Computed values

| crystal | space group | case | functional | remark | result |
|---|---|---|---|---|---|
| Pb₃Sb₂O₈ | C2/m | (001) plane strained biaxially by +3%, remaining dimensions unchanged | rev-vdW-DF2 | doubtful | mh* (harmonic average over directions) 1.553 m_e |
| CdMgLi₂P₂ | P-4m2 | - | rMGGAC | - | calculated lowest direct bandgap 2.180 eV |
| Pt₇Mn | I4/mmm | uniaxial [001] strain of +1.5% | DFT-r2SCAN | - | average DOS within approximately ±0.4 eV of the Fermi level 1.041 states/eV per atom; largest local spin magnetic moment μ_spin 4.145 μB |
| Fe₅Pt₆Co | Cmmm | - | DFT-PBEsol | - | average DOS within approximately ±0.4 eV of the Fermi level 0.829 states/eV per atom; spin polarization near the Fermi level -37.89 %; largest local spin magnetic moment μ_spin 2.923 μB |
| TiCdBaSe₄ | P2₁/m | biaxial ε∥ = +1%, (100) plane | GLLB-SC | - | calculated lowest direct bandgap 2.722 eV |
| Ni2AuSn4 | R-3m | +3.6% biaxial strain in the (11-20) plane | DFT-PBEsol | - | atomic volume 20.1 Å³/atom |
| TaCrW | P-4m2 | - | DFT-r2SCAN | - | average DOS within approximately ±0.4 eV of the Fermi level 0.845 states/eV per atom |
| PdNiCo₃Fe₅ | Cm | uniaxial [010] strain of +0.75% | SevenNet-0 (machine-learned potential) | - | E_strained − E_unstrained 0.288 meV/atom; applied uniaxial stress (σ > 0 for tension) 1.104 GPa |